When the etch step *HfF5 + *O + HF(g) + H2O(g) → *HfF5-F + *O-H + H2O(g) (HF splitting its H-F bond over HfF5 and O, with H2O as the proton's relay) on a-HfO2 with 6.7 F/nm² (at a site where one Hf atom starts bonded to F at 1.89, F at 2.06, F at 2.09, F at 2.15, F at 2.16, O at 1.96 Å, 1.19 nm² cell) is calculated with ωB97M-V//r2SCAN+rVV10 (remark: not checked against measurements; one patch of a glass that a learned potential made; one site of one small amorphous model; the surface is metastable, as it has a lower form), the total adsorption energy of both molecules before reaction, negative if bound is -1.90 eV, the overall reaction energy, separated reactants to separated products is -0.58 eV, the minimum ΔE_rxn over the sites sampled (separated reactants → separated products) is -0.88 eV and the reaction energy to the adsorbed products, referenced to the separated reactants, excluding desorption is -1.48 eV.
When the reaction O-SiH(NMe2)2* + H2O + H2O → O-SiH(NMe2)(OH)* + HNMe2 + H2O (co-reactant's ligand exchange; following O-H* + SiH(NMe2)3 → O-SiH(NMe2)2* + HNMe2; the grafted Si is bonded to one O of the surface) on α-cristobalite SiO2(101) with 4.9 single silanols per nm² (1.63 nm² cell) is calculated with HSE06-D3(BJ)//r2SCAN+rVV10 (remark: not checked against measurements), the E_coads of both molecules before reaction, negative = bound is -1.31 eV, the reaction energy ΔE, separated reactants → separated products is -0.11 eV, the reaction energy for the lowest-energy site found, between separated reactants and separated products is -0.47 eV, the reaction energy to the adsorbed product state, referenced to the separated reactants, before desorption is -1.09 eV and the desorption energy E_des of both volatile products is 0.98 eV.
When the etch step (*N)SiF3 + HF(g) + H2O(g) → *NH + H2O(g) + SiF4(g) (HF breaking the last Si-N back bond, with H2O as the proton's relay; once the site has reacted with 2 HF; the site also has a dative bond to *NH2) on a-Si3N4 surface model with 4.3 NH2 sites and 4.3 NH sites per nm² (at the Si that starts bonded to F at 1.61, F at 1.61, F at 1.63, N at 1.72 and N at 2.15 Å, whose 1.72 Å bond breaks, 1.16 nm² cell) is calculated with RPBE//r2SCAN+rVV10 (remark: not checked against measurements; one patch of a glass that a learned potential made; one site of one small amorphous model; the surface is metastable, as it has a lower form), the total adsorption energy of the two co-adsorbed reactants (negative for exothermic adsorption) is -0.54 eV.
We ran RPBE//r2SCAN+rVV10 on the etch step (*Si)2(*SiH)SiH + HF(g) + H2O(g) → (*Si)(*SiH)SiHF + *SiH + H2O(g) (HF breaking the Si-Si back bond, with H2O as the proton's relay) on (2×1)-reconstructed Si(100) carrying one H on every dimer atom (1.18 nm² cell) (remark: not checked against measurements) and found that its total adsorption energy of both molecules before reaction, negative if bound is -0.05 eV, its overall reaction energy, separated reactants to separated products is -0.07 eV, its reaction energy to the adsorbed products, referenced to the separated reactants, excluding desorption is 0.01 eV and its product desorption energy is -0.08 eV.
When the etch step (*Ge)(*GeH)2GeF + HF(g) + HF(g) → (*Ge)(*GeH)GeF2 + *GeH2 + HF(g) (HF breaking the Ge-Ge chain bond, with a second HF as the proton's relay) on Ge(110), with one H on each top Ge atom (1.36 nm² cell) is calculated with r2SCAN+rVV10 (remark: not checked against measurements), the total adsorption energy of the two co-adsorbed reactants (negative for exothermic adsorption) is -0.92 eV, the overall reaction energy (isolated reactants to isolated products) is 0.39 eV, the E(adsorbed products) − E(separated reactants) is 0.00 eV and the desorption energy of the gas-phase product is 0.39 eV.
When the etch step *GaCl2 + *N + HF(g) + HF(g) → *GaCl2-F + *N-H + HF(g) (HF splitting its H-F bond over GaCl2 and N, with a second HF as the proton's relay) on GaN(0001), with three Cl for every four top Ga atoms (1.05 nm² cell) is calculated with RPBE//r2SCAN+rVV10 (remark: not checked against measurements; the polar slab has an unscreened field), the total adsorption energy of both molecules before reaction, negative if bound is 0.29 eV.
We ran HSE06-D3(BJ)//r2SCAN+rVV10 on the etch step (*Ge)(*GeH)(*Si)Si(OH) + H2O(g) + H2O(g) → (*GeH)(*Si)Si(OH)2 + *GeH + H2O(g) (H2O breaking the Si-Ge back bond, with a second H2O as the proton's relay) on Si0.5Ge0.5(100) with Si–OH and Ge–H on every dimer, alternating between the two sides of the row (at the Si that starts bonded to O at 1.66, Si at 2.36, Ge at 2.39 and Ge at 2.47 Å, whose 2.39 Å bond breaks, 1.22 nm² cell) (remark: not checked against measurements; one random arrangement of the alloy) and found that its total adsorption energy of the two co-adsorbed reactants (negative for exothermic adsorption) is -1.27 eV, its overall reaction energy (isolated reactants to isolated products) is -0.14 eV, its net energy change from separated reactants to separated products at the best site located is -0.23 eV, its E(adsorbed products) − E(separated reactants) is -0.80 eV and its desorption energy of the gas-phase product is 0.66 eV.